DFT results

| Crystal | Symmetry | Theory | net magnetization [μ_B/atom] |
|---|---|---|---|
| ThAsI | R-3m | r2SCAN+D4 | 0.00 |